{"compound": "gas-phase oxidative addition NbHCp2 + H2O → NbH2Cp2(OH)", "method": "r²SCAN-D4//ωB97X-D3(BJ)", "remark": "the same calculation in ωB97M-V missed its lab check on activation energies", "H(TS) − H(separated reactants) at 298 K on the singlet (S = 0) surface [kJ/mol]": 7.5}